At the r2SCAN+rVV10 level, monoclinic C15H14BrN (Cc, #9) shows an avg. Bader vol. (C) of 10.3 Å³, an avg. Bader vol. (H) of 6.6 Å³, an avg. Bader vol. (N) of 16.8 Å³ and an avg. Bader vol. (Br) of 37.1 Å³.
At the r²SCAN level, CoNi2 (C2/c) shows an avg. Bader vol. (Co) of 10.4 Å³ and an avg. Bader vol. (Ni) of 10.7 Å³.
At the r2SCAN+U level, CuZnRhO4 (Imma) shows an avg. Bader vol. (Cu) of 9.1 Å³, an avg. Bader vol. (Zn) of 10.8 Å³, an avg. Bader vol. (Rh) of 10.8 Å³ and an avg. Bader vol. (O) of 11.4 Å³.
At the r2SCAN+rVV10 level, monoclinic C7H10O6 (P21, #4) shows an avg. Bader vol. (C) of 6.6 Å³, an avg. Bader vol. (H) of 5.0 Å³ and an avg. Bader vol. (O) of 15.2 Å³.
According to r²SCAN, FePt3 (Cmmm) has an avg. Bader vol. (Fe) of 10.2 Å³ and an avg. Bader vol. (Pt) of 16.2 Å³.
At the r2SCAN+U level, orthorhombic CrO(SO4) (Pnma, #62) shows an avg. Bader vol. (Cr) of 6.9 Å³, an avg. Bader vol. (S) of 3.4 Å³ and an avg. Bader vol. (O) of 13.6 Å³.
According to r2SCAN+rVV10, LiClF (P-1) has an avg. Bader vol. (Li) of 3.2 Å³, an avg. Bader vol. (Cl) of 28.6 Å³ and an avg. Bader vol. (F) of 16.5 Å³.
At the r2SCAN+U level, cubic Rb2CuFeCl6 (Fm-3m, #225) shows an avg. Bader vol. (Rb) of 26.3 Å³, an avg. Bader vol. (Cu) of 11.7 Å³, an avg. Bader vol. (Fe) of 9.7 Å³ and an avg. Bader vol. (Cl) of 27.7 Å³.
At the r2SCAN+rVV10 level, tetragonal silicon diselenide (SiSe2) (I-42d, #122) shows an avg. Bader vol. (Si) of 8.6 Å³ and an avg. Bader vol. (Se) of 34.0 Å³.
According to r2SCAN+rVV10, rhombohedral Ag3Bi3TiSe8 (R-3m, #166) has an avg. Bader vol. (Ag) of 19.4 Å³, an avg. Bader vol. (Bi) of 23.7 Å³, an avg. Bader vol. (Ti) of 10.2 Å³ and an avg. Bader vol. (Se) of 29.4 Å³.
At the r²SCAN level, Y3GeS6 (Cmc21) shows an avg. Bader vol. (Y) of 14.8 Å³, an avg. Bader vol. (Ge) of 16.8 Å³ and an avg. Bader vol. (S) of 28.6 Å³.
At the r²SCAN level, monoclinic K3Tb(PO4)2 (P21/m, #11) shows an avg. Bader vol. (K) of 17.9 Å³, an avg. Bader vol. (Tb) of 13.7 Å³, an avg. Bader vol. (P) of 2.7 Å³ and an avg. Bader vol. (O) of 15.2 Å³.